DFT results

Task: estimate the PBEsol result for GaAl3BAs5 [R3m] ((0001) plane strained biaxially by -1.5%).
Answer: V/N 20.5 Å³ per atom